| formula | space group | case | theory | remark | result | measured |
|---|---|---|---|---|---|---|
| D019 Mn3Ga | - | - | DFT-r2SCAN | - | volumetric mass density 6.70 g/cm3; energy relative to the most stable decomposition products 19 meV per atom; energy of cohesion 3.28 eV atom⁻¹; electronic density of states at the Fermi level N(E_F) 0.59 per eV per atom | Mn3Ga (tetragonal, I4/mmm): density = 7184 kg/m³ (300 K, from X-ray cell) |
| CaCu2SiS4 | I-42m | - | DFT-r2SCAN | - | bulk modulus K 67 GPa | - |
| Gd8O11(O2) | P2/m | - | r²SCAN+rVV10 | - | volumetric mass density 8.22 g/cm3; energy relative to the most stable decomposition products 70 meV per atom; energy of cohesion 6.92 eV atom⁻¹ | - |
| MgSc4Al6O16 | C2/m | - | DFT-r2SCAN | - | volumetric mass density 3.42 g/cm3; energy relative to the most stable decomposition products 40 meV per atom; energy of cohesion 6.60 eV atom⁻¹ | - |
| CuNb29N50 | Amm2 | H_i defect | DFT-r2SCAN | - | interstitial hydrogen binding energy 2.32 eV; ΔV on adding one H atom 0.0 Å³; change in the cell's net magnetic moment due to a single hydrogen interstitial 0.00 Bohr magnetons | - |
| Bi3GaMo2O12 | P-4 | - | DFT-r2SCAN | - | volumetric mass density 7.05 g/cm3; energy relative to the most stable decomposition products 18 meV per atom; energy of cohesion 4.87 eV atom⁻¹ | - |
| K4LiIrSn9 | I4mm | - | DFT-PBEsol | - | magnetic moment 0.0 μB/atom | - |
| CsTi24O6N21 | P-31m | - | DFT-r2SCAN | - | magnetic moment 0.0 μB/atom | - |
| Y7ScO12(0001) surface | R-3 | - | DFT-r2SCAN | - | surface energy σ 1.4 J/m^2 | - |
| Sr7LuMn8Se8O48 | P1 | - | r²SCAN+U | the magnetic order is undecided | maximum local moment m_max 3.28 Bohr magnetons; magnetisation μ_0M 0.01 T; E(lowest non-FM order) − E(FM) -1 meV per magnetic atom | - |
| NbMo3B5 | Cmcm | H_i defect | revTPSS | - | interstitial hydrogen binding energy -1.34 eV; ΔV on adding one H atom 2.8 Å³; change in the cell's net magnetic moment due to a single hydrogen interstitial 0.00 Bohr magnetons | - |
| CaLaBiO2F4 | P3m1 | ion: Mn2+ | r²SCAN+U, scaled to measurement | - | r²SCAN+U emission energy E_em of Mn²⁺ 2.36 eV | - |
| ScO(NO3) | I4 | - | r²SCAN+rVV10 | - | computed bandgap energy 3.7 eV | - |
| BaPdSi | P213 | - | DFT-r2SCAN | - | shear modulus 27 GPa; elastic modulus 71 GPa | - |
| Ga2AlGe3As3O18 | P42nm | - | G0W0 with spin-orbit coupling | - | computed bandgap energy 4.2 eV | - |
| TiPt6Bi | R-3m | no spin | DFT-r2SCAN | - | formation energy -0.5 eV atom⁻¹ | - |
| La9O9(O3)(O2)4 | Cm | - | DFT-r2SCAN | - | volumetric mass density 5.73 g/cm3; energy relative to the most stable decomposition products 52 meV per atom; energy of cohesion 6.05 eV atom⁻¹ | - |
| LiFeSb2O7 | C2221 | - | r²SCAN+U | - | V/N 10 A^3/atom | - |
| Mg2CoAl3O8 | R-3m | - | r²SCAN+rVV10 | - | magnetic moment 0.0 μB/atom | - |
| CaWN2 | P63/mmc | - | DFT-HSE06 | - | computed minimum direct band gap 1.67 eV; computed band gap including spin-orbit coupling 0.68 eV | - |
| Na26ScNb7O32 | P1 | - | DFT-r2SCAN | - | volumetric mass density 3.75 g/cm3; energy relative to the most stable decomposition products 31 meV per atom; energy of cohesion 4.90 eV atom⁻¹ | - |
| Ga4AsPS3(120) surface | Pca21 | - | r²SCAN+rVV10 | perhaps lowered by a distortion | surface energy σ 0.7 J/m^2 | - |
| SrMgSbI | P3m1 | - | DFT-r2SCAN | - | volumetric mass density 4.06 g/cm3; energy relative to the most stable decomposition products 83 meV per atom; energy of cohesion 3.07 eV atom⁻¹ | - |
| Sr2CuO2(O2) | P-1 | - | r²SCAN+U+rVV10 | - | volumetric mass density 5.06 g/cm3; energy relative to the most stable decomposition products 49 meV per atom | - |
| Bi2Mg8Te5 | P3m1 | - | r²SCAN+rVV10 | - | V/N 33 A^3/atom | - |
| BaSr4Zn2TiN6 | P4/nmm | - | DFT-r2SCAN | - | weighted surface energy γ̄ (Wulff shape) 0.60 J/m^2; area fraction of the dominant facet family in the Wulff shape 47 %; equilibrium crystal shape (ECS) flatness 1.83; elongation of the Wulff shape 1; E_f of a 5 nm nanoparticle -0.842 eV atom⁻¹ | - |
| BaSrAlTaO6 | F-43m | (211) surface | DFT-r2SCAN | - | surface energy σ 1.5 J/m^2 | - |
| LaTh2GeSi4 | Amm2 | - | DFT-HSE06 | - | computed bandgap energy 0.0 eV | - |
| BaCdSe2(001) surface | Pnma | - | DFT-r2SCAN | - | surface energy σ 0.4 J/m^2 | - |
| Na2ZrSe2 | P-3m1 | - | r²SCAN+rVV10 | - | volumetric mass density 3.81 g/cm3; energy relative to the most stable decomposition products 191 meV per atom; energy of cohesion 3.93 eV atom⁻¹; electronic density of states at the Fermi level N(E_F) 0.43 per eV per atom | - |
| Ca3Bi2Fe2O9 | Cmc21 | - | DFT-r2SCAN | - | magnetic moment 0.0 μB/atom | - |
| KSrCaYTe4 | Imma | - | DFT-HSE06 | - | computed minimum direct band gap 2.15 eV; computed band gap including spin-orbit coupling 1.87 eV | - |